formula & symmetry & case & theory & remark & result \\
\hline
4H-SiC & P63mc & F on C's site next to Sc on Si's site, 4H polytype, charge -1, spin 1/2, on the hexagonal site of Si and the quasi-cubic site of C, about Cs symmetry, nucleus: Si with 4 C at 1.84 to 1.89 Å, 5.16 Å from the atom with the most spin, mean of 2 alike & hybrid DFT (HSE06) & - & site spin magnetisation (Voronoi-cell integration) 0.007 electrons; net s-electron spin within the atom's projector augmented-wave sphere 0.001 electrons; Np↑ − Np↓ in the atom's PAW sphere 0.002 electrons; d-orbital spin population in the atom's PAW sphere 0.001 electrons \\
monoclinic HfO2 & - & substitutional Nb impurity at the Hf site complexed with a vacancy on the O sublattice (Nb_Hf–V_O), charge +2, spin 1/2, on the O site with 3 Hf at a mean 2.08 Å, about C1 symmetry, nucleus: Hf with 7 O at 2.04 to 2.30 Å, 3.48 Å from the atom with the most spin & PBEsol on HSE06 geometries & - & site spin magnetisation (Voronoi-cell integration) 0.006 electrons \\
beta-N4Si3 & - & substitutional Nb impurity at the Si site (Nb_Si), charge 0, spin 1/2, about Cs symmetry, nucleus: Nb with 5 N at 1.94 to 2.76 Å, part of the defect and with the most spin & PBEsol on HSE06 geometries & - & site spin magnetisation (Voronoi-cell integration) 0.641 electrons \\
HfO4Zr & #7 & substitutional F impurity at the O site complexed with a substitutional N impurity at the O site (F_O–N_O), polar orthorhombic phase, Hf and Zr in alternate (001) planes, charge -1, spin 1/2, on the O site with 1 Hf and 2 Zr at a mean 2.11 Å and the O site with 2 Hf and 2 Zr at a mean 2.19 Å, about C1 symmetry, nucleus: Hf with 7 O at 2.06 to 2.23 Å, 3.38 Å from the atom with the most spin & r2SCAN on HSE06 geometries & - & site spin magnetisation (Voronoi-cell integration) 0.022 electrons \\
monoclinic O2Zr & - & substitutional C impurity at the O site complexed with a substitutional Sr impurity at the Zr site (C_O–Sr_Zr), charge -1, spin 1/2, on the O site with 3 Zr at a mean 2.09 Å, about C1 symmetry, nucleus: Zr with 7 O at 2.05 to 2.27 Å, 3.13 Å from the atom with the most spin & PBEsol on HSE06 geometries & - & site spin magnetisation (Voronoi-cell integration) 0.015 electrons \\
diamond cubic Si & #227 & substitutional Au atom complexed with a substitutional Bi atom (Au_Si–Bi_Si), charge -1, spin 1/2, about C1 symmetry, nucleus: Si with 4 Si at 2.36 to 2.37 Å, 3.81 Å from the atom with the most spin, mean of 2 alike & hybrid DFT (HSE06) & - & site spin magnetisation (Voronoi-cell integration) 0.032 electrons; net s-electron spin within the atom's projector augmented-wave sphere 0.003 electrons; Np↑ − Np↓ in the atom's PAW sphere 0.011 electrons; d-orbital spin population in the atom's PAW sphere 0.001 electrons \\
hexagonal La2O3 & - & substitutional Zn impurity at the La site (Zn_La), charge 0, spin 1/2, about Cs symmetry, nucleus: La with 7 O at 2.34 to 2.79 Å, 2.75 Å from the atom with the most spin, mean of 2 alike & DD-PBE0 on HSE06 geometries & a lower, rearranged state exists & site spin magnetisation (Voronoi-cell integration) -0.004 electrons \\
alpha-Al2O3 & - & substitutional C impurity at the Al site complexed with a substitutional Y impurity at the Al site (C_Al–Y_Al), charge 0, spin 1/2, about C1 symmetry, nucleus: Y with 7 O at 1.98 to 2.98 Å, part of the defect, 3.19 Å from the atom with the most spin & r2SCAN on HSE06 geometries & - & site spin magnetisation (Voronoi-cell integration) 0.007 electrons \\